r²SCAN gives monoclinic Y3Cu3Si (C2/m, no. 12) an average volume of yttrium atoms by Bader partitioning of 17.1 Å3, an average volume of copper atoms by Bader partitioning of 22.7 Å3 and an average volume of silicon atoms by Bader partitioning of 21.9 Å3.